DFT results

- nitrided SiO2 on Si(110), Si atom (bonded to 4 O at 1.59 to 1.62 Å; 6.0 Å into the amorphous SiO2 from the interface) in a stack: r2SCAN ΔSCF on HSE06 geometries (remark: atoms' shifts narrowly missed their lab check; one small model of the interface; the frozen core made Si's shifts 12% too large in test molecules; includes this model's interface dipole) core-level Si 2p binding-energy shift (relative to the mean line inside the Si) 3.96 eV